Simulation summary

Calculations on trigonal CsTlCaCl$_6$ (space group P312, #149) with r2SCAN+rVV10 yield an effective mass of electrons in the (001) plane of 1.5 m0 and an electron effective mass along the c axis of 1.6 m0.
With r2SCAN+rVV10, we obtain for triclinic AgRe$_2$O$_8$ (space group P$\bar{1}$, #2) an electron effective mass at 3° from the b axis of 6.2 m0 and a m$_e$* (4° from c*) of 39 m0.
With r2SCAN+U, we obtain for MgNiCrO(PO4)2 (space group Pnma) an electron mass parallel to the b-axis of 6.0 m0 and an electron effective mass along the c axis of 36 m0.
With r2SCAN+U, we obtain for monoclinic K$_2$PbNiO$_4$ (space group C2, #5) an electron mass parallel to the b-axis of 0.39 m0, a m$_e$* (15° from c*) of 0.42 m0 and an electron mass 15° off the a-axis of 0.57 m0.
Calculations on orthorhombic K$_2$SnP$_2$ (space group Ibam, #72) with r2SCAN+rVV10 yield an electron effective mass along the c axis of 0.83 m0, an effective electron mass in the a direction of 1.2 m0 and an electron mass parallel to the b-axis of 1.5 m0.
With DFT (r2SCAN), we obtain for monoclinic CaCuF$_6$ (space group C2/m, #12) an electron mass 5° off the a-axis of 1.8 m0, a m$_e$* (5° from c*) of 12 m0 and an electron mass parallel to the b-axis of 41 m0.
Calculations on trigonal NaPdInF$_6$ (space group P$\bar{3}$1c, #163) with DFT (r2SCAN) yield an effective mass of electrons in the (001) plane of 26 m0.
Calculations on monoclinic C$_6$H$_{18}$N$_4$O$_6$ (space group P2$_1$/c, #14) with r2SCAN+rVV10 yield an electron effective mass at 24° from [101] of 4.8 m0, an electron effective mass at 11° from [10$\bar{1}$] of 8.2 m0 and an electron mass parallel to the b-axis of 31 m0.
With r2SCAN+U, we obtain for monoclinic K$_3$MoF$_8$ (space group C2/c, #15) an electron mass parallel to the b-axis of 42 m0 and an electron mass 4° off the a-axis of 43 m0.
Calculations on monoclinic SmBi$_3$S$_6$ (space group P2$_1$/m, #11) with r2SCAN+rVV10 yield an electron mass parallel to the b-axis of 0.58 m0, an effective mass of electrons at an angle of 5° to the normal of the (100) plane of 0.77 m0 and a conduction-band effective mass at 5° from the c axis of 2.6 m0.
Calculations on Ca3AlP3 (space group Pnma) with DFT (r2SCAN) yield an electron mass parallel to the b-axis of 0.19 m0, an effective electron mass in the a direction of 0.74 m0 and an electron effective mass along the c axis of 1.1 m0.
Calculations on trigonal FeGaIrO$_6$ (space group P$\bar{3}$1c, #163) with r2SCAN+U yield an effective mass of electrons in the (001) plane of 0.87 m0 and an electron effective mass along the c axis of 2.5 m0.
With DFT (r2SCAN), we obtain for monoclinic Na$_2$HgPdF$_8$ (space group P2/m, #10) an electron mass parallel to the b-axis of 3.9 m0, an electron effective mass at 3° from [10$\bar{1}$] of 12 m0 and an electron effective mass at 3° from [101] of 39 m0.
With DFT (r2SCAN), we obtain for monoclinic Li$_4$PdIrO$_6$ (space group C2, #5) an electron mass 2° off the a-axis of 4.3 m0, an electron mass parallel to the b-axis of 6.4 m0 and a m$_e$* (2° from c*) of 18 m0.
Calculations on monoclinic Ti$_2$VO$_2$(PO$_4$)$_2$ (space group P2$_1$/c, #14) with r2SCAN+U yield an electron mass parallel to the b-axis of 5.2 m0, an effective mass of electrons in the [101] direction of 6.2 m0 and an effective mass of electrons in the [10$\bar{1}$] direction of 29 m0.
Calculations on C14H12N4O4 (space group P-1) with r2SCAN+rVV10 yield an electron effective mass at 13° from the b axis of 2.0 m0, a conduction-band effective mass at 15° from the c axis of 4.2 m0 and an effective mass of electrons at an angle of 11° to the normal of the (100) plane of 17 m0.